Simulation summary

According to DFT (r2SCAN), Sc2InGaO6 (space group R3) (-0.75% uniaxial strain along [11-20]) (remark: doubtful) has a hole effective mass (harmonic mean over directions) of 1.996 m_0. According to PBEsol+DMFT, Co3CuAl4 (space group Pmmm) has a calculated bandgap of 0.00 eV. According to evGW0@PBEsol, monoclinic C8H4N2Se2 (space group P21/c) has a calculated bandgap of 4.98 eV. At the hybrid DFT (HSE06) level, Ni2RuAl4 (space group R3m) (remark: doubtful: the average over energy may be far from the value at the Fermi level itself, and can even change the other way) shows a near-Fermi-level density of states (DOS, window half-width ≈ 0.2 eV) of 0.386 states/eV per atom. According to hybrid DFT (HSE06), orthorhombic FeCo3Ge (space group Cmcm) has a calculated bandgap of 0.00 eV. According to HSE06+D3, trigonal WMo2Se4Te2 (space group P3m1) (+2.4% uniaxial strain along [11-20]) has a calculated direct gap Eg,dir of 0.979 eV, a hole effective mass (harmonic mean over directions) of 0.637 m_0, an E_strained − E_unstrained of 6.138 meV per atom and a uniaxial stress (tension positive) of 3.677 GPa. At the PET-MAD-S 1.6 (machine-learned potential) level, Hf4ZrN4 (space group I4/m) (-1% biaxial strain in the (001) plane) shows an E_strained − E_unstrained of 4.216 meV per atom and an average in-plane stress (tensile positive) of -5.295 GPa. According to hybrid DFT (HSE06), orthorhombic Al4NP2As (space group Pmm2) (remark: doubtful: it includes the strain energy of another functional's geometry) has a formation energy of -0.73 eV/atom.